First-principles data

According to DFT (r2SCAN), the TaPt (110) surface [P4/mmm] (film 9.9 angstroms in thickness) has a work function φ of 4.55 eV.

According to hybrid DFT (HSE06), the (110) surface of Ru2PtNiAl4 [P4/mmm] (4.3 Å film) has a work function φ of 4.97 eV.

According to DFT (PBEsol), the (110) surface of Ba3Au [Cmcm] (4.2 Å film) has a work function φ of 2.38 eV.

According to MS-PBEl, the SrCaAg (001) surface [C2/m] (film 14.5 angstroms in thickness) has a work function φ of 2.64 eV.

At the r2SCAN+SOC level, the (001) surface of TaIr [Pmma] (4.8 Å film) shows a work function φ of 4.57 eV.

At the DFT (PBEsol) level, the PdSeI2 (010) surface [P-1] (film 6.3 angstroms in thickness) (remark: doubtful) shows a work function φ of 5.48 eV.

At the WC level, the (010) surface of Ni3AgSn3 [Cm] (10.2 Å film) shows a work function φ of 4.33 eV.

At the HSE12 level, the MnAl2Ge (001) surface [Cmcm] (film 7.9 angstroms in thickness) (remark: doubtful) shows a work function φ of 4.24 eV.

According to HSEsol, the (001) surface of Nb8Fe [Fmmm] (13.6 Å film) has a work function φ of 4.81 eV.

According to DFT (PBEsol), the (11-20) surface of AgCu2 [P-3m1] (5.4 Å film) has a work function φ of 4.41 eV.

At the DFT (r2SCAN) level, the WRhPt (100) surface [I4mm] (film 6.9 angstroms in thickness) shows a work function φ of 4.69 eV.

At the HSE12 level, the PtNi2Si3 (11-20) surface [R3m] (film 5.6 angstroms in thickness) (remark: doubtful: the cells may differ in a second way, such as a distortion that only some of them made, so their differences needn't come from the stated change) shows a work function φ of 4.93 eV.

According to hybrid DFT (HSE06), the LaPb (001) surface [I41/amd] (film 11.0 angstroms in thickness) has a work function φ of 2.93 eV.

At the DFT (PBEsol) level, the Sc4RhPt2Zn (10-10) surface [R-3m] (film 4.0 angstroms in thickness) shows a work function φ of 3.27 eV.

At the DFT (PBEsol) level, the La2PdGa (110) surface [P4/mmm] (film 12.9 angstroms in thickness) shows a work function φ of 2.84 eV.

At the DFT (PBEsol) level, the ZrTa2Fe3 (101) surface [P4/mmm] (film 11.6 angstroms in thickness) shows a work function φ of 4.10 eV.

At the MS-B86bl level, the Mg4PtPdGe2 (11-20) surface [P-6m2] (film 6.6 angstroms in thickness) shows a work function φ of 3.97 eV.

According to DFT (LDA), the AuAg3 (010) surface [C2/m] (film 5.7 angstroms in thickness) has a work function φ of 4.45 eV.

At the DFT (PBEsol) level, the Nb5V (100) surface [C2/m] (film 9.7 angstroms in thickness) shows a work function φ of 3.83 eV.

At the r2SCAN-L level, the Mg2Pd3Zn (110) surface [P4/mmm] (film 8.4 angstroms in thickness) shows a work function φ of 4.07 eV.

According to DFT (r2SCAN), the LaScNi2Sn2 (10-10) surface [P-3m1] (film 11.5 angstroms in thickness) has a work function φ of 4.61 eV.

According to DFT (r2SCAN), a (110) film of W6Ag (about 8 Å thick ({521} on the underlying cubic axes), with Ta for the outermost W) has a work function φ of 3.68 eV.

At the vdW-DF3-opt2 level, the Ti3In (100) surface [I4/mmm] (film 4.0 angstroms in thickness) shows a work function φ of 3.96 eV.

According to DFT (PBEsol), the Ba2CaCu2ZnO6 (101) surface [P4/mmm] (film 7.3 angstroms in thickness) has a work function φ of 3.90 eV.